Computed values

An ordered monolayer of the phosphonic acid C8H19O3P (R-PO(OH)2 → RPO3H* + H*, R = octyl, H* on a surface anion) on bare RuO2(110) (2.55 molecules per nm², 1 per cell) was studied in BEEF-vdW on rev-vdW-DF2 geometries (remark: not checked against measurements; r2SCAN+rVV10's magnetism here may be an artefact; without spin, though the layer may be magnetic), where its reaction energy per molecule relative to the uncoated surface and gas-phase molecules (negative = favorable) equals -3.40 eV.